Calculated properties

Formula & Case & Method & Remark & DOS within ~0.2 eV of E_F [states/eV per atom] & Spin polarization ratio near the Fermi energy [%] & Maximum spin magnetic moment on a single atom [μB] \\
\hline
MoFePtNi & (100) slab, thickness ~7 Å, Ru replacing the outermost Fe atoms & DFT (r2SCAN) & doubtful & 0.930 & -17.18 & 2.780 \\